Al2S2Te (#109)
functional: DFT (PBEsol)
CBM effective mass: 0.37 mₑ

Br3ClNa4 (#221), +2% biaxial strain parallel to (001), zero out-of-plane strain
functional: optB88-vdW
reciprocal of the direction-averaged inverse hole effective mass: 1.112 mₑ
strain-induced change in total energy: 3.536 meV/atom
average of the two in-plane principal stresses (tension taken as positive): 1.050 GPa